Simulation summary

Q: What does LDA give for perovskite (CaTiO$_{3}$)_8 containing 6 Ca-site La and 6 Ti-site Al (one special quasirandom structure, stress-free) (remark: not checked against measurements)?
A: The formation energy relative to 0.25 perovskite CaTiO$_{3}$ + 0.75 perovskite LaAlO$_{3}$ is 64.5 meV per formula unit.